First-principles data

## AgMnPO4 in P-1, (010) surface, ending in Ag over O (out of AgO), Ag (out of AgO) and PO, from the bulk band edges
r2SCAN+U results
ionisation energy: 5.53 eV

## cubic perovskite AgZnF3(210) surface, outermost layer ZnF2, subsurface AgF, from the bulk band edges
r²SCAN results
ionisation energy: 6.87 eV

## orthorhombic KCdF3(001) surface, outermost layer 2 F, subsurface F, from the bulk band edges
r²SCAN results
ionisation energy: 7.40 eV

## monoclinic Ga2Se3(010) surface, outermost layer Se, subsurface GaSe, from the bulk band edges
HSE results
ionisation energy: 5.94 eV

## Mg(BF4)F(100) surface in C2/c, #15, outermost layer F, subsurface MgBF3, from the bulk band edges
HSE results
ionisation energy: 10.99 eV

## NiTi2O5(100) surface in Cmcm, #63, outermost layer NiTi2O5, subsurface NiTi2O5, from the bulk band edges
r2SCAN+U results
ionisation energy: 6.34 eV

## AgZrO(AsO4) in C2/c, #15, (11-1)-oriented surface, outermost layer O, subsurface Zr, from the bulk band edges
r²SCAN results
ionisation energy: 6.64 eV

## Y2ScN3(10-11) surface in P-3m1, #164, outermost layer a half layer of Sc, subsurface N, from the bulk band edges
r²SCAN results
ionisation energy: 2.82 eV

## Sr7Hf(BO3)6 in R-3, (11-20) surface, ending in O over half a plane of Sr and Sr, from the bulk band edges
HSE results
ionisation energy: 5.19 eV

## Ba3Al2P4(011) surface in Pnma, #62, outermost layer Ba, subsurface P, from the bulk band edges
HSE results
ionisation energy: 3.15 eV

## Cu2O(001) surface in I41/amd, #141, outermost layer Cu, subsurface O, from the bulk band edges
r²SCAN results
ionisation energy: 4.94 eV
measured: Cu2O (Pn-3m): ionisation energy = 5.4 eV

## NaPTeO5(10-1) surface in P-1, #2, outermost layer Na, subsurface O, from the bulk band edges
r²SCAN results
ionisation energy: 4.98 eV

## La8Cu3O16(01-1) surface in P1, #1, outermost layer O, subsurface La and O, from the bulk band edges
HSE results
ionisation energy: 4.81 eV

## PtSnTe in P213, (110) surface, ending in 2 Te over Pt2SnTe, from the bulk band edges
HSE results
ionisation energy: 5.40 eV

## Rb2PbCr2O8(01-12) surface in R-3m, #166, outermost layer O, subsurface Rb, from the bulk band edges
HSE results
ionisation energy: 6.86 eV

## Lu2SiO5(001) surface in P21/c, #14, outermost layer O, subsurface a half layer of Lu2Si2O2, O, O and O, from the bulk band edges
r²SCAN results
ionisation energy: 8.07 eV

## BiB2O4F(0001) surface in P32, #145, outermost layer F, subsurface O, from the bulk band edges
HSE results
ionisation energy: 7.88 eV

## BaFe4O7(0001) surface in P63/m, #176, outermost layer Fe, subsurface 3 O, from the bulk band edges
HSE results
ionisation energy: 5.64 eV

## BaRu2O6(11-20) surface in P-31m, #162, outermost layer 2 O, subsurface O, from the bulk band edges
r²SCAN results
ionisation energy: 5.50 eV

## tetragonal Ru2Ge3(001) surface, outermost layer a half layer of Ru, subsurface 2 Ge, from the bulk band edges
r²SCAN results
ionisation energy: 4.07 eV

## Bi3SbS6(10-2) surface in P21/m, #11, outermost layer S, subsurface SbS, from the bulk band edges
HSE results
ionisation energy: 6.03 eV

## TbN in Fm-3m, (311) surface, ending in half a plane of Tb over N, from the bulk band edges
r²SCAN results
remark: 4f levels left out
ionisation energy: 2.45 eV

## CuTi(PO4)2(011) surface in P21/m, #11, outermost layer a half layer of O, subsurface Cu, a half layer of O and P, from the bulk band edges
HSE results
ionisation energy: 9.95 eV

## Ba2LaFe3O9(01-12) surface in P-3m1, #164, outermost layer a half layer of O, subsurface BaFeO, from the bulk band edges
r²SCAN results
ionisation energy: 4.98 eV

## Ba2NiTeO6(10-14) surface in R-3m, #166, outermost layer a half layer of Ba, subsurface O, from the bulk band edges
HSE results
ionisation energy: 5.31 eV

## Cs2NaC6N9(21-30) surface in P63/m, #176, outermost layer 0.5 N (out of NaN), subsurface C, 2 N (out of CN2), C, a half layer of N, Cs, C (out of CN2), N, NaN0.5 (out of NaN) and N, from the bulk band edges
HSE results
ionisation energy: 7.16 eV

## yavapaiite-type BaHf(PO4)2(11-2) surface, outermost layer O, subsurface O, O and PO, from the bulk band edges
HSE results
ionisation energy: 8.73 eV

## KNdGeS4 in P21, (10-4) surface, ending in K (out of K2Nd2Ge2) over S, half a plane of K2Nd2Ge2, 3 S, S, 3 S, KNd2Ge2 (out of K2Nd2Ge2) and 3 S, from the bulk band edges
r2SCAN+rVV10 results
remark: 4f levels left out
ionisation energy: 4.29 eV

## phenakite-type Li2BeF4(10-11) surface, outermost layer Be, subsurface Li, from the bulk band edges
HSE results
ionisation energy: 10.19 eV

## Ba3SrNb2O9(10-10) surface in P63/m, #176, outermost layer 2 Ba (out of Ba2Nb2), subsurface 2 O, O, O, 2 Nb (out of Ba2Nb2) and 2 O, from the bulk band edges
HSE results
ionisation energy: 4.81 eV

## Sr4ZrTi3O12(001) surface in P4/mmm, #123, outermost layer TiO2, subsurface SrO and ZrO2, from the bulk band edges
HSE results
ionisation energy: 6.98 eV

## Ca6HfO8 in Fm-3m, (210) surface, ending in O over 2 Ca (out of Ca2HfO2) and O, from the bulk band edges
HSE results
ionisation energy: 5.45 eV